{"formula": "C_O-H complex near the a-HfO2/a-InGa3Zn2O8 interface", "case": "1.9 Å deep in a-InGa3Zn2O8, measured from interface 1", "xc": "DFT-r2SCAN", "remark": "one site in one model; a metastable level in HSE06; the glass itself may hold the carrier; the same calculation in HSE06 missed its lab check", "Fermi level above the amorphous InGa3Zn2O8 VBM at which charge states 0 and -1 have equal formation energy [eV]": 1.55}